atomic H adsorbed on Si-terminated IrSi(011) (axes b < a < c) precovered with 12.7 F per nm², 1.57 nm² cell by rev-vdW-DF2 (remark: the surface itself rearranges; the layer rearranges into a lower form than its reference; an adsorbed state may be short-lived; the layer has a lower arrangement that the search missed; the search may have missed a lower arrangement of the layer; may include a further rebuilding of the surface; the layer is metastable) => shortest bond from adsorbate H to surface Ir 1.60 Å